With r2SCAN+rVV10//rev-vdW-DF2, we obtain for solid V(S2CNEt2)3 (molecular solid crystallizing in P21/c, primitive cell containing 4 formula units) (remark: the same calculation in rev-vdW-DF2 missed its lab check on differences between like compounds) an energy of sublimation in the static-lattice approximation of 206.9 kJ mol⁻¹ and an approximate solid-to-gas enthalpy change at 298 K (static energy change − 2RT) of 201.9 kJ mol⁻¹.

With rev-vdW-DF2, we obtain for the band of the bend of NH bonded to Hf and Si (mixed with the motion of the slab's own bonds; one mode per cell) at the reacting site before the step N-Hf(NH2)(NMe2)2* + NH3 → N-Hf(NH2)2(NMe2)* + HNMe2 (earlier: Hf(NMe2)4 binds at N-H and loses NMe2 as HNMe2, then NH3 replaces the grafted group's NMe2 with NH2, releasing HNMe2) on β-Si3N4(0001) with 6.0 NH2/nm² and 6.0 NH/nm² (A_cell = 1.5 nm²) (remark: such values missed their lab check in r2SCAN+rVV10) a harmonic vibrational frequency of 950 cm^-1.

With DD-PBE0 on HSE06 geometries, we obtain for a substitutional cadmium impurity at the silicon site (Cd_Si) in 4H-carborundum (4H polytype, charge +1, spin 3/2, on the hexagonal site of Si, about C3v symmetry, nucleus: Cd with 4 C at 2.17 to 2.18 Å, part of the defect, 2.17 Å from the atom with the most spin) (remark: the isotropic part lacks core polarization) a ¹¹¹Cd isotropic hyperfine coupling constant of 294 MHz and a b(¹¹¹Cd) [A∥ = a + 2b] of -0.35 MHz.

With TASK, we obtain for O_i near the a-Al2O3/a-InGaZn4O7 interface (on the a-Al2O3 side, 0.1 Å from interface 1, bonds: 2 O at charge +2, 2 Al and 3 Zn at charge -2) (remark: one site in one model; not converged with the cell's size; its depth differs with its charge; the same calculation in HSE06 missed its lab check) an effective correlation energy U for defect charge q = +1 of 0.42 eV.

With HSE06 ΔSCF on r2SCAN+rVV10 geometries, we obtain for an N atom (in a molecule with no bond to the surface; bonded to 2 C and Mo; one of 2 alike) of intact adsorbed Mo(NtBu)2(NMe2)2 on TMS-functionalized α-cristobalite SiO2(101) with 2.4 O-TMS and 2.4 OH per nm² (surface coverage 0.61 nm⁻²) (remark: not checked against measurements; one of several forms of this termination) a N 1s CLS vs. N bonded to 2 C and Mo in gaseous Mo(N-t-Bu)2(NMe2)2 of -0.84 eV.

Calculations on the gas-phase protolysis Ru(CH3)Cp(CO)2 + N2H4 → Ru(NH2NH)(CH3)(CO)2 + CpH with ωB97M-V//ωB97X-D3(BJ) (remark: this method missed its lab check on transition metals' reaction enthalpies) yield a ΔH_rxn at 298 K of 147.7 kJ mol⁻¹, a ΔG_rxn (100 °C, 1 bar) of 139.8 kJ mol⁻¹, a ΔG_rxn (200 °C, 1 bar) of 137.4 kJ mol⁻¹, a ΔG_rxn (300 °C, 1 bar) of 135.0 kJ mol⁻¹ and a ΔG_rxn (400 °C, 1 bar) of 132.6 kJ mol⁻¹.

With PBE0-D3(BJ)/SMD//B3LYP-D4, we obtain for the Si(OH)2F-CH3 + H2SO5 reaction in water (Si–C bond oxidation, low-k OSG cluster model) (+3 explicit H2O, [etchant] = 1 mol/L, preassociated, alternative to the lowest path, stepwise oxidation) (remark: this method missed its lab check) a Gibbs free energy barrier at 25 °C (largest rise from the reactants or any preceding minimum) of 124.6 kJ mol⁻¹.

Calculations on an O vacancy plus H close to the interface between orthorhombic-phase Hf0.5Zr0.5O2(100) and amorphous SiO2 (0.6 Å into the a-SiO2 from interface 1) with HISS (remark: one site in one model; shallow levels aren't counted; the passivant doesn't stay bonded at the defect; includes a wider rearrangement of the stack) yield a q_stable at EF = E_VBM of orthorhombic Hf0.5Zr0.5O2 of 3 e.